At the WC+SOC level, In4AgY5 in P4/mmm shows a D(E) averaged from about 0.2 eV below to about 0.2 eV above EF of 0.738 states/eV per atom. At the HSE06 hybrid DFT level, a substitutional As impurity at the Se site (As_{Se}) in AgYSSe in P2_1 (1/8 substitution) (remark: doubtful) shows a net spin magnetisation per cell of 1 μB. At the N12 level, a neutral Ni antisite on the S site (Ni_{S}) in NiSO4 in Cmcm (cell size N_atoms = 36) (remark: not the ground state) shows a net spin magnetisation per cell of 10 μB and a maximum local spin moment of 1.449 μB. At the r2SCAN meta-GGA level, a neutral Sn antisite on the Pd site (Sn_{Pd}) in Sn3NiPd2Sc3 in P-62m (cell size N_atoms = 27) shows a mean radial shift ⟨Δr⟩ of the defect's first neighbours (negative if inward) of 0.128 Å and a largest displacement of a host atom of 0.372 Å. At the HSE06 hybrid DFT level, GaAlY4Ca2O2 in I4/mmm shows a volume per atom of 21.0 Å3/atom. According to SevenNet-l3i5 (machine-learned potential), a neutral Ni antisite on the Ti site (Ni_{Ti}) in GaNi2Ti in P4/mmm (relative to the pure elements, supercell of 32 atoms) has a formation energy E_f of 0.33 eV. According to DFT (PBEsol), Co5Ni in Pm (remark: doubtful: it relaxed to a cell whose proportions differ from the given one's by over 8%) has a R(589 nm) of 72.31 %, an optical constant n at 589 nm of 3.183, an imaginary part of the refractive index at 589 nm of 5.337, an optical constant n at 193 nm of 1.558 and an imaginary part of the refractive index at 193 nm of 2.183. According to HISS, the MnIn2TeO8 (100) surface in Cmmm (t_film = 9.9 Å) has a magnetization M of 0.14 μB/atom.